{"formula": "MgYSn2", "sg": "I4/mmm", "xc": "HSE06", "theoretical bandgap energy [eV]": 0.0}
{"formula": "La2Fe2P2N", "sg": "C2/m", "xc": "rMS-RPBEl", "N(E) within ~0.2 eV of EF [states/eV per atom]": 0.694}
{"formula": "Ta2WTe6", "sg": "C2/m", "xc": "r²SCAN+D3(BJ)", "cell length a [angstrom]": 14.91, "cell length b [angstrom]": 3.657, "c-axis lattice parameter [angstrom]": 9.469, "density ρ [g cm⁻³]": 9.179, "⟨dNN⟩ [angstrom]": 2.719, "cell angle beta (conventional cell) [deg]": 113.2}
{"formula": "C15 TaV2", "case": "cadmium incorporated on the vanadium sublattice, 1/16 substitution", "xc": "PBEsol", "ΔE_sub [eV]": 1.1}
{"formula": "CsNa2Li3Bi2", "sg": "P3m1", "xc": "B1WC", "remark": "doubtful: it includes the strain energy of another functional's geometry", "mixing energy relative to CsNa5Bi2 and CsLi5Bi2 in the P3m1 structure [meV/atom]": 30.05}
{"formula": "ZrS2", "sg": "R-3m", "xc": "HISS", "theoretical minimum direct band gap [eV]": 3.002, "harmonic mean of the directional hole effective masses [m₀]": 0.829}
{"formula": "rutile GeO2", "sg": "P42/mnm", "case": "Sn substituting for Ge, 1 in 16", "lab value": "undoped GeO2 (rutile, P42/mnm): band gap = 4.68 eV", "xc": "HSE06", "theoretical maximum bandgap in the neighbourhood of the Fermi energy [eV]": 3.639, "theoretical energy gap between occupied and unoccupied states [eV]": 3.639}
{"formula": "BeZnS2(010)", "sg": "Pmc21", "case": "6.3 Å slab", "xc": "HSE06+BSE", "Eb (lowest direct exciton) [eV]": 0.885, "lowest dipole-allowed exciton energy [eV]": 3.416}